Computed values

crystal & symmetry & case & method & theoretical smallest direct gap [eV] \\
\hline
(11$\bar{2}$0) Zn$_{4}$HgSeTe$_{4}$ surface & #160 & 8.6 Å thick film & r2SCAN meta-GGA & 1.780 \\
AgIBr$_{2}$ & #12 & - & HSE06 hybrid DFT & 1.391 \\
Cd4HgS3Se2 & Imm2 & - & HSEsol & 1.250 \\
Pb₃SSeTe & C2/m & (100) surface, 6.5 Å film & HISS & 0.909 \\